Simulation summary

Mo3Ti4 (space group Cm) (+2% biaxial strain in (010), no Poisson relaxation) was studied in r2SCAN, where its calculated band gap equals 0.00 eV.

Within HSE06, Ir3ZrB (space group Pm-3m) (lattice parameters set to SmIr3B values) is found to have a calculated band gap of 0.00 eV.

Na4CdAs2 (space group R-3m) (+1.2% biaxial strain in the (0001) plane) was studied in DD-RSH-CAM, where its calculated band gap equals 1.37 eV.

Within r2SCAN, HfTi2Se6 (space group C2/m) (remark: doubtful: the gap is so narrow that the bands may be crossed or inverted) is found to have a calculated band gap of 0.08 eV.

Pd2Ni (space group I4/mmm) (no spin) was studied in HSE03, where its calculated band gap equals 0.00 eV.

AgPt4Sr2As3 (space group P-4m2) was studied in r2SCAN, where its calculated band gap equals 0.00 eV.

A sheet of ZnCl2 was studied in HSEsol, where its calculated band gap equals 6.19 eV.

Within MS2, Al3Ga2InN6 (space group P3m1) (biaxially strained by -2.25% in the (0001) plane) is found to have a calculated band gap of 1.11 eV.

ordered Sn0.4Si0.6 (space group Imma) was studied in HSE06, where its calculated band gap equals 0.32 eV.

ordered MnIn0.2Al0.8 (space group P4/mmm) was studied in PBEsol, where its calculated band gap equals 0.00 eV.

Within HISS, ordered Y2Se0.5Te2.5 (space group C2/m) (remark: doubtful) is found to have a calculated band gap of 0.55 eV.

Within PBE0, Zn3Al3Si2TaO14 (space group P321) is found to have a calculated band gap of 5.82 eV.

Within HSE06, Bi2Al3AgSe2 (space group P-4m2) (P = 3 GPa) is found to have a calculated band gap of 0.56 eV.

Within LDA, SnTaHf2S8 (space group P3m1) is found to have a calculated band gap of 0.00 eV.

CuAl3As2S2 (space group P-4m2) was studied in HSE06, where its calculated band gap equals 2.32 eV.

As measured, unstrained Ag2CO3 (monoclinic, P21/m) has a band gap of 2.5 eV. Within GW (G0W0 from HSE06), monoclinic Ag2CO3 ([001] axis strained uniaxially by -1%) is found to have a calculated band gap of 2.81 eV.

Within rev-vdW-DF2, Sb2S7 (space group P-1) is found to have a calculated band gap of 0.83 eV.

Within HSE06+D3, C7H5Sb (space group Pc) is found to have a calculated band gap of 2.17 eV.

IrCo3TaW (space group R3m) was studied in HSE12, where its calculated band gap equals 0.00 eV.

Within PBEsol, Mo2Y2O7 (space group Fd-3m) (P = 15 GPa) is found to have a calculated band gap of 0.00 eV.

Ca2In6Cd (space group P-3m1) (on the lattice of Sr2In6Cd) was studied in PBEsol+SOC, where its calculated band gap equals 0.00 eV.

Within SCAN, AlB6As7 (space group R3) is found to have a calculated band gap of 1.43 eV.

Ga2Ti6Se (space group Fm-3m) was studied in HSE06 (remark: doubtful: the gap is so narrow that the bands may be crossed or inverted), where its calculated band gap equals 0.08 eV.

Within AM05+SOC, elpasolite InKCs2F6 is found to have a calculated band gap of 5.75 eV.

CdHg3Zn4Se8 (space group P3m1) (+1.6% biaxial strain in the (10-10) plane) was studied in HSE06, where its calculated band gap equals 0.57 eV.

Within PBEsol+SOC, Pt3Ta (space group Pmmn) (lattice parameters set to TaAu3 values) is found to have a calculated band gap of 0.00 eV.

C10H12N2 (space group P21/c) (at 0.5 GPa) was studied in r²SCAN+D3(BJ), where its calculated band gap equals 4.21 eV.

Mg3Sr2BaO6 (space group C2) ([100]–[010] shear strain: +1.5%) was studied in HSE12s, where its calculated band gap equals 4.87 eV.

Within HSE06, Ti2BAs (space group Cmcm) is found to have a calculated band gap of 0.00 eV.

Bi2O2S (space group Pnnm) (biaxially strained by +1.5% in the (100) plane) was studied in r²SCANh, where its calculated band gap equals 1.81 eV.

NbScSr2O6 (space group P4/mcc) was studied in HSEsol, where its calculated band gap equals 4.23 eV.

Within PBEsol, CsNaBi2Ti4O12 (space group Amm2) (-1% biaxial strain in the (001) plane) is found to have a calculated band gap of 2.36 eV.